Simulation summary

Compound; Space group; System; Functional; Volume [Å³/atom]
Zn2Ge2AsP3; C2; at 6 GPa; MACE-MPA-0 (machine-learned potential); 19.8